Calculated properties

a single Bi adatom at a B step (with a triangular microfacet) of Al(111) was studied in RPBE, where its energy at the step's foot relative to the terrace equals -0.301 eV.